Task: estimate the Boltzmann equation in the hybrid HSE06 result for ZnGa₂GeN₄ (#121) (temperature: 300).
Answer: mean lattice thermal conductivity at 300 K by the Boltzmann equation in HSE06 87.69 W/(m K), lattice thermal conductivity in HSE06 at 300 K in the worst direction 87.0 W/(m K), ratio of the best direction's lattice thermal conductivity to the worst's at 300 K by the Boltzmann equation in HSE06 1.04, mean width of the phonons, as a share of their frequency, at 300 K by the Boltzmann equation in HSE06 0.39 % and share of the lattice thermal conductivity that is tunnelling between modes at 300 K by the Boltzmann equation in HSE06 0.21 %

Q: What does strained cells' stresses (r2SCAN) give for BiCuTe₂ (#156) (temperature: 300, bands: hse06, carriers: holes, doping: 19)?
A: The longitudinal modulus, as AMSET was given it is 82 GPa.

Q: What does r2SCAN give for the (11-20) surface of WB (P-6m2)?
A: The surface energy is 1.58 J/m².

Task: estimate the evGW0 result for MoO₂F₂ (#161).
Answer: theoretical band gap 6.49 eV

Q: What does r2SCAN+rVV10 give for AgRh₂Ir₃Sb₄Te₂Se₆ (#143)?
A: The bulk modulus is 121 GPa.

Q: What does r2SCAN give for LaMgZnNbN₄ (#144)?
A: The formation energy is -1.09 eV per atom.

Task: estimate the r2SCAN result for Sr₉W₄O₂₁ (#167).
Answer: density 6.18 g/cm³, energy above competing phases 53 meV/atom and cohesive energy 6.09 eV/atom

Task: estimate the r2SCAN result for Sr₂AuSi₃ (#51).
Answer: volume 23.6 Å³ per atom

Q: What does r2SCAN+U give for Sr2RhVO6 (I4/m)?
A: The net magnetic moment is 0.00 μB per atom.

Q: What does phonons alone in r2SCAN, at 300 K give for LaSc₂O₄ (#63)?
A: The mean free path of electrons at 300 K is 5.6 nm.

Q: What does HSE06 give for cristobalite-type BPO₄ (#82)?
A: The theoretical band gap is 9.52 eV.

Task: estimate the r2SCAN+rVV10 result for the (011̄2) SnGeSeS surface (#160).
Answer: surface energy 0.39 J/m²

Q: What does derived from strained cells' stresses (r2SCAN) give for Li₃PbSb₃Te₇ (#146) (temperature: 600, bands: hse06, carriers: electrons, doping: 19)?
A: The speed of longitudinal sound is 2.7 km/s.

Task: estimate the ensemble Monte Carlo (on r2SCAN's valleys corrected by HSE06) result for hexagonal ZnSe (bands: hse06, direction: fastest, kelvin: 300, field: 100, length: 50).
Answer: maximum drift velocity of electrons 1.81 10⁷ cm/s, field at which electrons reach 90% of their maximum velocity 22 kV/cm, field at the electrons' peak velocity 28 kV/cm, fall of the electrons' velocity between the field of its maximum and twice that field 33 %, drift velocity of electrons at 100 kV/cm 0.86 10⁷ cm/s and mean energy of electrons at 100 kV/cm 1.111 eV

Q: What does r2SCAN+rVV10 give for Sc₈Sb₇Te (#225)?
A: The volume is 25.1 Å³ per atom.

Task: estimate the HSE06+D3 result for SbBrCl₂ (#62).
Answer: net magnetic moment 0.00 μB per atom